| crystal | symmetry | system | theory | remark | result |
|---|---|---|---|---|---|
| Ti$_{3}$Mo$_{5}$ | Im$\bar{3}$m | - | r²SCAN | - | formation energy -0.06 eV/atom |
| VGa2O4 | Imma | neutral Ga vacancy (4-fold site), 28-atom cell | HISS | - | net spin moment of the cell 1 μB; largest spin moment on one atom 2.178 μB |
| InGa$_{3}$(100) | I4/mmm | 4.1 Å film | optB88-vdW | doubtful | density of states within about 0.2 eV of the Fermi level 0.405 states/eV per atom |
| BaCu$_{2}$Si(11$\bar{2}$0) | P6$_{3}$/mmc | 10.3 Å film | r²SCAN | - | surface energy 0.84 J/m2 |